First-principles data

Formula, Space group, System, Theory, Remark, Work function φ [eV]
C₂InSnY₄, "P6̄m2, #187", "(112̄0) surface, 3.6 Å film", DFT (r2SCAN), doubtful, 2.4